SevenNet-0 (machine-learned potential) run on Nb3Ru4Al (I4/mmm, tetragonal) finished: B_0 = 208 GPa
DFT (LDA) run on KGaS3 (Cmc21) finished: heat of formation = -0.53 eV atom⁻¹
DFT (PBEsol) run on RhAsSe (P213, cubic) finished: heat of formation = -0.62 eV atom⁻¹
r2SCAN+D4 run on MgCdZnO3 (P-3m1, trigonal), -3% [0001] uniaxial strain (remark: without LO-TO splitting) finished: highest phonon wavenumber at q = 0 (without LO–TO splitting) = 622 cm⁻¹